DFT results

Bi1 Br2 Cl1 [C2/m] / HSE06+D3 / calculated bandgap energy: 3.58 eV
La1 N1 O2 Ti1 [I2₁2₁2₁] / DD-r2SCANH with spin-orbit coupling / calculated bandgap energy: 2.41 eV
Al1 Bi1 O6 Te1 [P3̄1c] / DD-RSH-CAM with spin-orbit coupling / calculated bandgap energy: 4.25 eV
F3 Mo1 [R3̄c] / HSE06 / calculated bandgap energy: 4.03 eV
Na2GeO3 [P212121] / G0W0 with spin-orbit coupling / calculated bandgap energy: 6.05 eV
Tb7Cu3Te12 [P1] / HSE06 (remark: 4f levels left out) / calculated bandgap energy: 0.91 eV
Al1 Ga7 Sb8 [F4̄3m] / HSE06 / calculated bandgap energy: 0.93 eV
Ca1 Cr1 F6 [R3̄] / r2SCAN+U / calculated bandgap energy: 1.12 eV